Compound; Space group; Case; Method; Remark; Result
monoclinic ZrO2; -; defect pair of Si replacing Zr and Ta replacing Zr, charge -1, C1 symmetry, atom: the defect's Si, with 3 O as neighbours; PBEsol at r2SCAN's lattice; -; ω_E (stiffest axis, all other atoms clamped) 420 cm⁻¹
diamond-cubic Ge; Fd-3m; defect pair of an interstitial F atom and an interstitial F atom, at the measured lattice, charge 0, C2h symmetry, atom: the other of the defect's two F, with 2 Ge and 1 F as neighbours; DFT (r2SCAN); the cell may be too small; "ω_E (stiffest axis, all other atoms clamped) 337 cm⁻¹; ν̃_E (intermediate-stiffness axis, all other atoms fixed) 331 cm⁻¹; Einstein wavenumber along the softest principal axis (all other atoms fixed) 121 cm⁻¹"
hafnium zirconium oxide (HfZrO4); Pc; defect pair of Si replacing Hf and an O interstitial, polar orthorhombic phase, Hf and Zr in alternate (001) planes, charge -2, at a 3-fold site of O, C1 symmetry, atom: the defect's Si, with 4 O as neighbours; DFT (r2SCAN); -; "ω_E (stiffest axis, all other atoms clamped) 590 cm⁻¹; ν̃_E (intermediate-stiffness axis, all other atoms fixed) 582 cm⁻¹; Einstein wavenumber along the softest principal axis (all other atoms fixed) 546 cm⁻¹"
wurtzite GaN; -; defect pair of Mg replacing Ga and an interstitial F atom, charge 0, Cs symmetry, atom: the defect's Mg, with 1 F, 4 N and 2 Ga as neighbours; DFT (r2SCAN); -; "ω_E (stiffest axis, all other atoms clamped) 450 cm⁻¹; ν̃_E (intermediate-stiffness axis, all other atoms fixed) 446 cm⁻¹; Einstein wavenumber along the softest principal axis (all other atoms fixed) 380 cm⁻¹"
C; Fd-3m; N on C's site next to a vacancy of C, charge -1, C3v symmetry, atom: the defect's N, with 3 C as neighbours; PBEsol at r2SCAN's lattice; -; ω_E (stiffest axis, all other atoms clamped) 930 cm⁻¹
wurtzite AlN; P6_3mc; defect pair of B replacing Al and B replacing Al, charge +1, C1 symmetry, atom: the defect's B with the shorter distance to its nearest N, with 3 N as neighbours; DFT (r2SCAN); -; "ω_E (stiffest axis, all other atoms clamped) 822 cm⁻¹; ν̃_E (intermediate-stiffness axis, all other atoms fixed) 816 cm⁻¹; Einstein wavenumber along the softest principal axis (all other atoms fixed) 660 cm⁻¹"
zinc-blende GaP; F-43m; O on P's site next to interstitial H, charge 0, C3v symmetry, atom: the defect's H, with 1 Ga as neighbours; DFT (r2SCAN); the cell may be too small; "ω_E (stiffest axis, all other atoms clamped) 2121 cm⁻¹; ν̃_E (intermediate-stiffness axis, all other atoms fixed) 435 cm⁻¹; Einstein wavenumber along the softest principal axis (all other atoms fixed) 431 cm⁻¹"
zinc-blende InP; -; defect pair of Mg replacing In and Si replacing In, charge 0, Cs symmetry, atom: the defect's Si, with 4 P as neighbours; DFT (r2SCAN); further local modes may be missing; "ω_E (stiffest axis, all other atoms clamped) 353 cm⁻¹; ν̃_E (intermediate-stiffness axis, all other atoms fixed) 337 cm⁻¹; Einstein wavenumber along the softest principal axis (all other atoms fixed) 334 cm⁻¹"